Calculated properties

compound & symmetry & case & method & remark & result \\
\hline
rhombohedral ordered Al$_{0.5}$In$_{1.5}$O$_{3}$ & R3 & - & PBE & - & v$_{t}$ (polycrystal) 3.339 km s⁻¹; θ$_{D}$^el 485.9 K \\
tetragonal H4 Li2 Pt1 & I4/mmm & - & HSEsol & - & calculated widest DOS gap near the Fermi level E$_{F}$ 2.906 eV; calculated HOMO-LUMO gap 2.906 eV \\
tetragonal Ba2 O6 Sn1 Ta1 & P4/mmm & H incorporated on the O sublattice (next to 2 Ta), 8.33% H & PBEsol & - & cell length a 4.186 Å; lattice parameter c 8.396 Å; average bond length at the dopant site (2 nearest neighbors) 2.140 Å; relative change in volume per atom 1.870 % \\
hexagonal Br3 Cs1 Mg1 & P6$_{3}$/mmc & - & SCAN & - & cell volume per atom 32.7 Å³/atom \\
hexagonal F6 Na2 Th1 (10$\bar{1}$0) & P$\bar{6}$2m & 20.7 Å film & PBEsol & - & calculated E$_{gap}$ 6.55 eV \\
α-ThSi2-type LaSi$_{2}$ & I4$_{1}$/amd & Lu incorporated on the La sublattice, 1 in 10 & PET-OMat-S (machine-learned potential) & - & ΔE$_{sub}$ 0.85 eV \\
LaRh2B2C & I4/mmm & (100) surface, 5.8 Å film & PET-MAD-S 1.6 (machine-learned potential) & - & E$_{surf}$ 1.97 J/m² \\
rutile RhO$_{2}$ (001) & - & 7.7 Å film & PBEsol & - & vacuum work function 5.45 eV \\
orthorhombic ordered Hf$_{0.75}$Zr$_{0.25}$O$_{2}$ & Pmm2 & N incorporated on the O sublattice (site 3 of 6), 12.5% N & PBE & doubtful: the moment doesn't fit the electron count, so bands are partly filled on this k-mesh & total magnetization of the cell 0.619 μB; largest single-site spin moment (m$_{max}$) 0.270 μB \\
trigonal Al1 Ga5 P6 & P3m1 & neutral P-on-Ga antisite (site 2 of 5), 36-atom cell, from the pure elements & SevenNet-0 (machine-learned potential) & - & formation energy 1.26 eV \\
hexagonal Co1 Re3 (10$\bar{1}$0) & P6$_{3}$/mmc & 9.2 Å film & PBE & - & N(E) within ~0.2 eV of E$_{F}$ 0.882 states/eV per atom \\
schiavinatoite (BNbO$_{4}$) & - & - & MACE-MPA-0 (machine-learned potential) & - & formation enthalpy -2.65 eV atom⁻¹ \\
monoclinic Ge3 S1 Se3 Sn1 & Pm & neutral Ge-site vacancy (next to 1 S and 2 Se), 32-atom cell, from the pure elements & rVV10 & - & formation energy 1.78 eV \\
W2Mo3 & C2/m & (100) surface, 6.5 Å film & r²SCAN & - & calculated E$_{gap}$ 0.00 eV \\
trigonal ordered ZnS$_{0.75}$Se$_{0.25}$ & P3m1 & neutral S-site vacancy (site 2 of 3), 32-atom cell & PBEsol & - & calculated widest DOS gap near the Fermi level E$_{F}$ 1.052 eV; calculated HOMO-LUMO gap 1.052 eV \\
trigonal Al2 In1 N3 (11$\bar{2}$0) & P3m1 & 6.5 Å film & HSE06@PBE & - & EA 3.92 eV \\